| formula | symmetry | system | functional | remark | result |
|---|---|---|---|---|---|
| CaEuFe4Si4 | Cmmm | -3% biaxial strain in the (010) plane, other dimensions held | SCAN+rVV10 | doubtful: the average over energy may be far from the value at the Fermi level itself, and can even change the other way | DOS within ~0.2 eV of E<sub>F</sub> 0.877 states/eV per atom |
| C<sub>10</sub>H<sub>12</sub>N<sub>2</sub> | P2<sub>1</sub>/c, #14 | at a pressure of 1 GPa | HSE06+D3(BJ) | - | computed min. direct gap 4.931 eV; hole eff. mass (directional harmonic avg.) 1.671 m_0 |
| Pb<sub>2</sub>AlTaO<sub>6</sub> | Fm-3m, #225 | - | HLE17 | - | electron effective mass m* 0.74 m_0 |
| K<sub>2</sub>TcF<sub>6</sub> | P-3m1, #164 | lattice fixed to that of Ag<sub>2</sub>TcF<sub>6</sub> | DFT-LDA | doubtful: the average over energy may be far from the value at the Fermi level itself, and can even change the other way | DOS within ~0.2 eV of E<sub>F</sub> 1.612 states/eV per atom |
| TaCo<sub>5</sub>Zn<sub>4</sub> | P4/mmm, #123 | lattice fixed to that of TaPd<sub>5</sub>Zn<sub>4</sub> | r2SCAN meta-GGA | - | computed energy gap 0.00 eV |
| PtS<sub>2</sub>F<sub>2</sub> | C2/m, #12 | at a pressure of 1.5 GPa | rev-vdW-DF2 | - | DOS within ~0.2 eV of E<sub>F</sub> 0.452 states/eV per atom |
| Ba<sub>2</sub>TlNbO<sub>6</sub> | R-3, #148 | - | r2SCAN meta-GGA | - | ΔH<sub>f</sub> -2.61 eV atom⁻¹ |
| Ag<sub>2</sub>SrO<sub>2</sub> | P-3m1, #164 | - | GGA-PBEsol | - | volume per atom 15.4 A^3/atom |
| Ag2SnPbTe4 | Fmm2 | on the lattice of Ag2SnGeTe4 | vdW-DF3-opt2 | - | DOS within ~0.2 eV of E<sub>F</sub> 0.073 states/eV per atom |
| ordered IrSbTe<sub>0.25</sub>S<sub>0.75</sub> | R3, #146 | lattice fixed to that of Ir<sub>4</sub>Bi<sub>4</sub>TeS<sub>3</sub> | r2SCAN meta-GGA | - | strong-absorption onset (α = 10 μm⁻¹) 1.808 eV; optical reflectivity at a wavelength of 589 nm 49.21 %; n at 589 nm 5.376; absorption index k at 589 nm 1.298; n at 193 nm 1.697; absorption index k at 193 nm 2.390 |
| Mg<sub>6</sub>MnO<sub>8</sub> | Fm-3m, #225 | - | GGA-PBEsol | - | ΔH<sub>f</sub> -2.62 eV atom⁻¹ |
| PdNi2AgIn2 | Cmmm | - | vdW-DF-C09 | - | computed energy gap 0.00 eV |
| YCu<sub>3</sub>B<sub>2</sub> | P6/mmm, #191 | - | HSE06 hybrid DFT | - | ΔH<sub>f</sub> 0.12 eV atom⁻¹ |
| Ti3VCrN5 | R3m | +2% biaxial strain in the (0001) plane | optB86b-vdW | - | DOS within ~0.2 eV of E<sub>F</sub> 0.511 states/eV per atom; degree of spin polarisation around E<sub>F</sub> -2.40 %; highest spin moment of any atom 2.071 μ_B |
| HfZr3Ni2Ge2Si2 | Cm | - | BEEF-vdW | doubtful: the average over energy may be far from the value at the Fermi level itself, and can even change the other way | DOS within ~0.2 eV of E<sub>F</sub> 0.580 states/eV per atom |
| MgAlBr<sub>6</sub> | Fm-3m, #225 | - | AM05 | - | volume per atom 33.5 A^3/atom |
| CS<sub>2</sub> | Cmce, #64 | at a pressure of 1 GPa | r2SCAN+D3(BJ) | - | volume per atom 23.0 A^3/atom |
| Nb<sub>2</sub>CoCu | I4/mmm, #139 | uniaxially strained by +3% along [110] | GGA-PBEsol | - | volume per atom 14.3 A^3/atom |
| VSe | Cmcm | -1.5% uniaxial strain along [010] | LDA+U | - | magnetic moment 0.00 μ_B/atom |
| AuAg | I41/amd | started as Fddd | LDA (VWN) | - | computed energy gap 0.00 eV |
| MnPt<sub>7</sub> | Cmmm, #65 | +1.5% equibiaxial strain in (001), other strain components zero | PBEsol+DMFT | - | largest paramagnetic-state d-shell local moment at long times 3.984 μ_B; largest instantaneous d-shell moment m<sub>inst</sub> 4.087 μ_B |
| WSn<sub>2</sub> | Fddd, #70 | lattice fixed to that of CrSn<sub>2</sub> | r2SCAN meta-GGA | - | average nearest-neighbour interatomic distance 2.735 angstrom; mean W-site bond distance (CN = 10) 2.771 angstrom |
| 6R-TaSe2 | R3m | -1% uniaxial strain along [11-20] | rVV10 | - | DOS within ~0.2 eV of E<sub>F</sub> 0.663 states/eV per atom; strain energy 0.899 meV atom⁻¹; longitudinal stress in uniaxial tension (+) or compression (−) -1.251 GPa |
| hexagonal ZrO | - | +1.5% equibiaxial strain in (0001), other strain components zero | HSE06 hybrid DFT | - | computed energy gap 0.00 eV |